GGA-PBEsol predicts that wurtzite Zn0.67Mg0.33O with Sc on 12.5% of the cation sites and compensating vacancies on 6.25% of the cation sites (stress-free, one quasi-random Zn23Mg16Sc6O48 cell, single domain) (remark: the same calculation in r2SCAN+rVV10 missed its lab check; uncertain, as one strain is very soft; functionals disagree widely) has a piezoelectric modulus d$_{33}$ of 69.0 pm/V.
HSE06 hybrid DFT predicts that Ba/W co-substituted Pca2₁ HfO$_{2}$ (Ba on 3.12% of cation sites, W on 3.12% of cation sites) (stress-free, one quasi-random Hf30BaWO64 cell, single domain, axis 1 the long one and 3 along the polarization as counted from fluorite) (remark: not checked against measurements) has a piezoelectric modulus d$_{33}$ of -2.5 pm/V, a piezoelectric modulus d$_{31}$ of -11.2 pm/V, a piezoelectric modulus d$_{32}$ of -0.4 pm/V, a piezoelectric modulus d$_{15}$ of -6.4 pm/V, a piezoelectric modulus d$_{24}$ of 6.0 pm/V and a d33,f piezo coefficient of a clamped thin film (c-axis direction) of -4.72 pm/V.
HSE06 hybrid DFT predicts that polar orthorhombic (Pca21) ZrO2 with La on 6.25% of the cation sites, Sc on 6.25% of the cation sites and compensating vacancies on 3.12% of the O sites (stress-free, one quasi-random Zr28La2Sc2O62 cell, single domain, axis 1 the long one and 3 along the polarization as counted from fluorite) (remark: not checked against measurements; a more distorted form of the stress-free polar phase is lower) has a piezoelectric modulus d$_{33}$ of -1.5 pm/V, a piezoelectric modulus d$_{31}$ of -2.8 pm/V, a piezoelectric modulus d$_{32}$ of -3.0 pm/V, a piezoelectric modulus d$_{15}$ of -2.9 pm/V, a piezoelectric modulus d$_{24}$ of 7.1 pm/V and a d33,f piezo coefficient of a clamped thin film (c-axis direction) of -3.26 pm/V.
r2SCAN meta-GGA predicts that wurtzite GaN with Be on 4.17% of the cation sites and Ge on 4.17% of the cation sites (stress-free, one quasi-random Ga44Be2Ge2N48 cell, single domain) (remark: the same calculation in r2SCAN+rVV10 missed its lab check) has a piezoelectric modulus d$_{33}$ of 2.3 pm/V, a piezoelectric modulus d$_{31}$ of -1.2 pm/V, a piezoelectric modulus d$_{15}$ of -2.6 pm/V and a d33,f piezo coefficient of a clamped thin film (c-axis direction) of 1.70 pm/V.
r2SCAN meta-GGA gives wurtzite GaN with P on 2.08% of the anion sites (stress-free, Ga48PN47 cell, single domain) (remark: the same calculation in r2SCAN+rVV10 missed its lab check) a piezoelectric modulus d$_{33}$ of 2.3 pm/V, a piezoelectric modulus d$_{31}$ of -1.2 pm/V, a piezoelectric modulus d$_{15}$ of -2.8 pm/V and a d33,f piezo coefficient of a clamped thin film (c-axis direction) of 1.76 pm/V.
GGA-PBEsol predicts that (Mg, Sn)-codoped w-GaN with Mg on 12.5% and Sn on 12.5% of cation sites (stress-free, one quasi-random Ga36Mg6Sn6N48 cell, single domain) (remark: the same calculation in r2SCAN+rVV10 missed its lab check) has a piezoelectric modulus d$_{33}$ of 4.5 pm/V, a piezoelectric modulus d$_{31}$ of -2.2 pm/V, a piezoelectric modulus d$_{15}$ of -4.1 pm/V and a d33,f piezo coefficient of a clamped thin film (c-axis direction) of 3.25 pm/V.
DFT-LDA predicts that Ba/Ta co-substituted Pca2₁ Hf$_{0.5}$Zr$_{0.5}$O$_{2}$ (Ba on 3.12% of cation sites, Ta on 6.25% of cation sites) (stress-free, one quasi-random Zr15Hf14Ta2BaO64 cell, single domain, axis 1 the long one and 3 along the polarization as counted from fluorite) (remark: not checked against measurements) has a piezoelectric modulus d$_{33}$ of -3.4 pm/V, a piezoelectric modulus d$_{31}$ of -1.7 pm/V, a piezoelectric modulus d$_{32}$ of -2.3 pm/V, a piezoelectric modulus d$_{15}$ of -1.5 pm/V, a piezoelectric modulus d$_{24}$ of 9.6 pm/V and a d33,f piezo coefficient of a clamped thin film (c-axis direction) of -4.84 pm/V.
HSE06 hybrid DFT gives vacancy-compensated Pr-doped Pca2₁ Hf$_{0.5}$Zr$_{0.5}$O$_{2}$, Pr on 12.5% of cation sites and vacancies on 3.12% of O sites (stress-free, one quasi-random Hf14Zr14Pr4O62 cell, single domain, axis 1 the long one and 3 along the polarization as counted from fluorite) (remark: not checked against measurements) a piezoelectric modulus d$_{33}$ of -1.1 pm/V, a piezoelectric modulus d$_{31}$ of -1.6 pm/V, a piezoelectric modulus d$_{32}$ of -2.2 pm/V, a piezoelectric modulus d$_{15}$ of 0.0 pm/V, a piezoelectric modulus d$_{24}$ of 7.9 pm/V and a d33,f piezo coefficient of a clamped thin film (c-axis direction) of -2.32 pm/V.
r2SCAN+rVV10 predicts that Al/V co-substituted Pca2₁ Hf$_{0.5}$Zr$_{0.5}$O$_{2}$ (Al on 9.38% of cation sites, V on 9.38% of cation sites) (stress-free, one quasi-random Hf13Zr13Al3V3O64 cell, single domain, axis 1 the long one and 3 along the polarization as counted from fluorite) (remark: not checked against measurements; functionals disagree widely) has a piezoelectric modulus d$_{33}$ of 2.2 pm/V and a d33,f piezo coefficient of a clamped thin film (c-axis direction) of -4.38 pm/V.
r2SCAN+rVV10 predicts that Mg/Hf co-substituted wurtzite-type AlN with cation fractions x_Mg = 25% and x_Hf = 25% and the dopants segregated into completely filled [0001] columns (stress-free, Al24Mg12Hf12N48 cell, single domain) (remark: this method missed its lab check) has a piezoelectric modulus d$_{33}$ of 26.2 pm/V, a piezoelectric modulus d$_{31}$ of -9.2 pm/V, a piezoelectric modulus d$_{15}$ of -1.9 pm/V and a d33,f piezo coefficient of a clamped thin film (c-axis direction) of 15.03 pm/V.
r2SCAN+rVV10 predicts that Hf$_{0.25}$Zr$_{0.75}$O$_{2}$:Ti (Pca2₁, Ti on 6.25% of cation sites) (stress-free, one quasi-random Zr23Hf7Ti2O64 cell, single domain, axis 1 the long one and 3 along the polarization as counted from fluorite) (remark: not checked against measurements) has a piezoelectric modulus d$_{33}$ of -2.9 pm/V, a piezoelectric modulus d$_{31}$ of -5.9 pm/V, a piezoelectric modulus d$_{32}$ of -3.2 pm/V, a piezoelectric modulus d$_{15}$ of -5.5 pm/V, a piezoelectric modulus d$_{24}$ of 7.7 pm/V and a d33,f piezo coefficient of a clamped thin film (c-axis direction) of -5.28 pm/V.
DFT-LDA gives wurtzite ZnO with Na on 16.7% of the cation sites and B on 16.7% of the cation sites (stress-free, one quasi-random Zn32Na8B8O48 cell, single domain) (remark: the same calculation in r2SCAN+rVV10 missed its lab check) a piezoelectric modulus d$_{33}$ of 13.7 pm/V, a piezoelectric modulus d$_{31}$ of -5.3 pm/V, a piezoelectric modulus d$_{15}$ of -11.1 pm/V and a d33,f piezo coefficient of a clamped thin film (c-axis direction) of 8.65 pm/V.
DFT-LDA predicts that (Ca, Ti)-codoped w-Al$_{0.67}$Sc$_{0.33}$N with Ca on 8.33% and Ti on 8.33% of cation sites (stress-free, one quasi-random Al24Sc16Ti4Ca4N48 cell, single domain) (remark: the same calculation in r2SCAN+rVV10 missed its lab check; uncertain, as one strain is very soft; functionals disagree widely) has a piezoelectric modulus d$_{33}$ of 274.7 pm/V.